Calculated properties

O6 Pb2 Ti1 Zr1 (I4mm) / r²SCAN / mean atomic volume 13.6 A^3/atom
Cd2 Ga1 S2 Sb1(310) (Cmc2_1) / r2SCAN+rVV10 / surface energy 0.51 J/m²
Sr4V4O11 (Pm) / Meep, on r2SCAN+U with the gap of HSE06 / wire grid polarizer contrast ratio at 365 nm 3.4 dB / wire grid polarizer transmission (365 nm) 77 %
Ge1 La4 Lu1 Pb3 (C2/m) / r²SCAN / mean atomic volume 32.1 A^3/atom
Li2Hf3N4 (R-3m) / r²SCAN / formation enthalpy -1.59 eV per atom
Ca2Cu9Au (P-6m2), (11-22) surface / r²SCAN / surface energy 1.25 J/m²
LuSc2Ir3 (Cmmm), no spin / r²SCAN / mean atomic volume 17.2 A^3/atom
WMo3O6 (P1) / r2SCAN+U (remark: the magnetic order is undecided) / net magnetic moment μ 0.00 μB/atom